DFT results

## amorphous InGaZnO₄ with a low mass density of 5.53 g cm⁻³, O atom (bonded to 1 In, 1 Ga and 1 Zn; 3.21 Å from the defect) at interstitial H (charge +1; as a hydroxyl; nearest metals Ga at 2.4 Å, In at 2.7 Å, Ga at 2.8 Å, Zn at 2.9 Å and In at 3.5 Å)
r²SCAN results
remark: not checked against measurements; a learned potential made the glass; without the cell's charged background, about 0.2 eV higher per unit of positive charge; with the core hole its sign may differ
initial-state O 1s binding-energy shift (relative to its element's mean in the defect-free film): 0.08 eV
initial-state O 1s binding-energy shift (relative to the same atom without the defect): 0.02 eV